First-principles data

Within r2SCAN+rVV10, CLa5S4 (I4/m, #87) is found to have a density of 5.64 g/cm³, an energy above competing phases of 13 meV/atom, a cohesive energy of 6.13 eV/atom and a states at Fermi level of 0.41 per eV per atom.
MgSeTeZn (R3m, #160) was studied in r2SCAN+rVV10, where its flatness of the equilibrium shape equals 1.04 and its sphericity of the equilibrium shape equals 0.90.
Within G0W0 from r2SCAN (with r2SCAN's spin-orbit coupling added), InNaS2 (R-3m, #166) is found to have a theoretical excess of the least direct gap over the band gap by G0W0 with spin-orbit coupling of 0.25 eV.
Within r²SCAN, InGaS3 (P61) is found to have a magnetic moment of 0.0 μB/atom.
Sr at the Sc position in InScSe2 (R-3m, #166) was studied in a hydrogen-like model (on r2SCAN+rVV10's band mass) (remark: a hydrogen-like estimate), where its defect's acceptor level, above the valence-band top equals 0.00 eV and its defect's deepest level, from the nearer band edge equals 0.00 eV.
Hf3NSb (Cmcm, #63) was studied in r²SCAN, where its formation energy equals -1.1 eV/atom.
Nb2O8Sr3 (R-3m, #166) was studied in HSE06, where its theoretical band gap equals 5.8 eV.
Within r²SCAN, O64SbSi31 (C2, #5) is found to have a formation energy of -2.9 eV/atom.
Within PBEsol, BFe5Si2 (I4/mcm, #140) is found to have a formation energy of -0.4 eV/atom.
Within r2SCAN+rVV10, BaLa2Te3 (P-3m1, #164) is found to have a bulk modulus of 49 GPa.
Rb2WO4 (rubidium tungstate) (C2/m, #12) was studied in r2SCAN+rVV10, where its magnetic moment equals 0.0 μB/atom.
Within r²SCAN, the (010) surface plane of O4SnTi (Pmn21, #31) is found to have an ionization potential of 7.9 eV.
Experimentally, CeSiBO5 (P31) has a density of 4.61 g/cm³ (stillwellite). CeSiBO5 (P31) was studied in r²SCAN, where its density equals 4.74 g/cm³, its energy above competing phases equals -24 meV/atom and its cohesive energy equals 6.84 eV/atom.
Within r²SCAN, LaO6ScTe (P-31c, #163) is found to have a shear modulus of 56 GPa and a Young's modulus of 147 GPa.
The (101) surface of Sc2Ta3Ge4 (Pnma) was studied in r²SCAN, where its surface energy equals 1.7 J/m2.
Measurements on Ge2Re (phase not stated) find a formation enthalpy of -8.37 kJ/mol (vapor-tension measurements). Ge2Re (C2/m, #12) was studied in r²SCAN, where its formation energy equals 0.0 eV/atom.